DFT-PBEsol predicts that Zn2CaRb2S4 (C2/m, monoclinic) has an elastic Debye temperature of 268.9 K.
DFT-PBEsol gives BiSnSe3 (P21/m, monoclinic) a volume of 28.2 Å³/atom.
DFT-r2SCAN gives the neutral S_Na defect in VNbNa2S4 (P-6m2, hexagonal) (simulation box of 32 atoms) (remark: doubtful) a net spin moment of the cell of 0.058 μB and a largest spin moment on one atom of 1.322 μB.
SOGGA gives VMn7B8 (P-1, triclinic) (middle impurity pair) a density of states within about 0.4 eV of the Fermi level of 0.705 states/eV per atom, a spin polarisation near the Fermi level of 25.49 %, a net spin moment of the cell of 22.18 μB and a largest spin moment on one atom of 1.755 μB.
DFT (LDA) predicts that In3SbS6(010) surface (P21/m, monoclinic) (3.8 Å thick film) has an ionization energy of 5.97 eV.
PBEsol+D3 gives the S_O defect (site 1 of 2) in BaO2 (Cmce, orthorhombic) (1 out of 16) (remark: doubtful: it includes the strain energy of another functional's geometry) a substitution energy of 0.60 eV.
r2SCAN+D3(BJ) predicts that the As_Se defect (site 1 of 4) in TaZr2TiSe8 (C2/m, monoclinic) (1 out of 16) has a substitution energy of 1.18 eV.
DFT-HSE06 gives KNa4I5 (Immm) a computed smallest direct gap of 4.578 eV.
PET-MAD-S 1.6 (machine-learned potential) predicts that Sn2AuSr (Cmcm, orthorhombic) has a volume of 27.8 Å³/atom.
DFT-PBEsol gives SrZnO2 (R-3m) an elastic constant C13 of 54.22 GPa, an elastic constant C33 of 193.0 GPa, an elastic constant C44 of 1.34 GPa and a Poisson's ratio (Hill average) of 0.420.
r2SCAN+rVV10 predicts that an isolated sheet of GeAs2Te4 (R-3m, rhombohedral) (number of layers: 2) has a hole mass (harmonic mean over directions) of 0.225 m_e.
DFT-r2SCAN gives an isolated sheet of B7N4P3 (Cm, monoclinic) (number of layers: 2) (remark: doubtful) an electron affinity of 3.22 eV.
PET-MAD-S 1.6 (machine-learned potential) gives the neutral Li_i defect in Pb5S2Se2Te (Cm, monoclinic) (30-site supercell, all Δμ = 0 relative to the elemental phases) a defect formation energy of -0.70 eV.
TASK predicts that IrAsTe(010) surface (Pca21, orthorhombic) (6.2 Å thick film) has a computed band gap of 1.23 eV.
SOGGA predicts that the Te_P defect (4-fold site) in Rh2LaP2 (Fmmm, orthorhombic) (1 out of 12) (remark: doubtful: it includes the strain energy of another functional's geometry) has a substitution energy of 2.10 eV.
DFT-HSE06 predicts that the neutral Va_N defect (next to 2 Mg, 3 Sc and 1 Ta) in TaSc2MgN4 (P2/m, monoclinic) (simulation box of 32 atoms) has a density of states within about 0.4 eV of the Fermi level of 0.161 states/eV per atom.
DFT-r2SCAN predicts that the Sc_Fe defect (next to 8 Fe) in D03 GaFe3 (1 out of 24) has a substitution energy of 0.49 eV.
DFT-HSE06 gives the neutral Va_Na defect (site 1 of 2) in SnMnNa2Se4 (P-4, tetragonal) (32-site supercell, all Δμ = 0 relative to the elemental phases) (remark: doubtful: it includes the strain energy of another functional's geometry) a defect formation energy of 3.20 eV.
r2SCANh predicts that the Cs_Rb defect in URbO3 (Pm-3m, cubic) (1 out of 7) has a computed gap between filled and empty levels of 2.602 eV, a net spin moment of the cell of 7 μB and a largest spin moment on one atom of 0.895 μB.
DFT-HSE06 predicts that the (100) surface of Nb8V2Mo (C2/m) (22.6 Å film) has a density of states within about 0.2 eV of the Fermi level of 1.013 states/eV per atom.
DFT-PBEsol predicts that BiGd2O2(100) surface (I4/mmm, tetragonal) (3.9 Å thick film) (remark: doubtful) has a density of states within about 0.2 eV of the Fermi level of 0.515 states/eV per atom and a spin polarisation near the Fermi level of -34.99 %.
DFT-PBEsol gives Rh4MnHf5(110) surface (P4/mmm, tetragonal) (4.5 Å thick film) a work function of 3.92 eV.
DFT-PBEsol predicts that Zn substituting for Ag (site 2 of 2) in 4H-Ag (P63/mmc) (1 in 36) has a density of states within about 0.4 eV of the Fermi level of 0.261 states/eV per atom.
SevenNet-0 (machine-learned potential) gives a neutral Ge-on-Si antisite (site 1 of 7) in Ge3Si7C2 (P3m1) (36-atom cell, from the pure elements) a defect formation energy of 0.05 eV.
DFT-r2SCAN gives PtFe4 (I4/m, tetragonal) a volume of 12.6 Å³/atom.
DFT-HSE06 predicts that AlIn2Sc5(100) surface (I4/mmm, tetragonal) (11.1 Å thick film) has a work function of 3.63 eV.
rev-vdW-DF2 gives VSe2H (R3m) a median energy of the optical transitions of 3.097 eV.
HSE12 gives Cr substituting for Cu in MgCu2O3 (Pmmn) (1 in 16) a largest spin moment on one atom of 2.615 μB.
DFT-r2SCAN gives SnInNi2Co2Sb2 (Pmm2, orthorhombic) a density of states within about 0.4 eV of the Fermi level of 0.693 states/eV per atom, a shear modulus (Hill average) of 56.21 GPa, a Young's modulus (Hill average) of 147.2 GPa, an energy of mixing from CoNiInSb and CoNiSnSb in the Pmma structure of 18.99 meV/atom, a Poisson's ratio (Hill average) of 0.310 and a longitudinal speed of sound in a polycrystal of 4.823 km/s.
DFT-r2SCAN gives a (0001)-oriented slab of Al2YbGe2 (ca. 14 Å thick, outermost aluminum exchanged for cadmium) a work function of 4.22 eV.
DFT-PBEsol gives BiCa4Te2I(100) surface (I4/mmm, tetragonal) (6.3 Å thick film) a surface energy of 0.33 J/m2.
HSEsol gives a (0001) film of AuCu2Sn4 (about 9 Å thick (on the ordered crystal's own axes), with Bi for the outermost Sn) a density of states within about 0.2 eV of the Fermi level of 0.436 states/eV per atom.